CdO4Zn3 [No. 123] | MACE-MPA-0 (machine-learned potential) | volume per atom: 11.2 Å³/atom